According to LAK on r2SCAN geometries, an O atom (bonded to 2 In and 1 Ga; to 3 In and 1 Ga without the defect; 2.71 Å from the defect) at an O vacancy (charge 0; the missing O was bonded to 1 In and 2 Ga; nearest metals Ga at 2.0 Å, In at 2.1 Å, Ga at 2.3 Å, In at 2.4 Å and In at 3.2 Å) in amorphous indium gallium oxide with an atomic In:Ga ratio of 2:1 (remark: such values missed their lab check; a learned potential made the glass; the sign means little, as η is near 1) has a C_Q(¹⁷O) of -4.71 MHz.
At the rev-vdW-DF2//r2SCAN+rVV10 level, tetrakis(ethylmethylamido)hafnium adsorbed on a full inhibitor layer of acetic acid (bound by AcOH + NH2* → C2H3O2* + NH3; 4.3 per nm²), less one molecule per cell, on amorphous Si3N4 with 4.3×10¹⁴ cm⁻² NH2 and 4.3×10¹⁴ cm⁻² NH (1.16 nm² cell) (remark: not checked against measurements; crowded by its periodic images; one patch of a glass that a learned potential made; the slab has a lower form) shows a non-dissociative adsorption energy (negative if bound) of -1.03 eV.
According to rev-vdW-DF2, the reaction Mo(CH3C(CH2)(CH3)N)* → Mo* + CH3C(CH2)(CH3)N* on Si-terminated hexagonal MoSi2(10-11) (remark: this method puts whole depositions too far uphill) has a ΔrE for separately adsorbed species of 0.74 eV.
According to PBE0-D3(BJ)//ωB97X-D3(BJ), gaseous Fe(CO)3(CNMe) (name: tricarbonyl(methyl isocyanide)iron) (remark: not checked against measurements) has a VDE of the anion of 2.55 eV.
According to DFT-r2SCAN, an O atom (bonded to 3 In and 1 Ga; 2.65 Å from the defect) at an O vacancy (charge 0; the missing O was bonded to 3 In and 1 Ga; nearest metals Ga at 1.6 Å, In at 1.9 Å, In at 2.4 Å, In at 2.5 Å and In at 3.7 Å) in amorphous indium gallium oxide with an atomic In:Ga ratio of 3:1 (remark: not checked against measurements; a learned potential made the glass; with the core hole its sign may differ) has an initial-state ΔBE(O 1s) vs. the O mean in the defect-free film of 0.86 eV and an initial-state O 1s core-level binding energy shift relative to the same atom in the defect-free structure of 0.03 eV.
According to PBE0-D3(BJ) on r2SCAN+rVV10 geometries, one N2 molecule in Al2SiO5 (amorphous) (remark: not checked against measurements; a learned potential made the glass; in some cells counted from a lower form of the glass) has a solution energy at the most stable site (relative to the free gas, negative if bound, median of 5 cells) of 0.19 eV.
According to ωB97M-V//ωB97X-D3(BJ), dissociative electron attachment to gas-phase CF2Br2 yielding F⁻ and CFBr2 (remark: not checked against measurements) has an Eth (thermochemical, 0 K) of 1.56 eV.
At the PBEsol ΔSCF on r2SCAN+rVV10 geometries level, a Cl atom (in AlCl; bonded to Al) of reacted AlCl3 (split into AlCl (on W) and 2 × Cl (on W)) on bare W(110) (coverage 0.88 per nm²) (remark: not checked against measurements; other products may be lower; a charge-transfer final state, so the main line may lie higher) shows a Cl 2p3/2 CLS vs. Al-bonded Cl in gas-phase AlCl3 (WF of the adsorbate-free surface added) of -2.78 eV.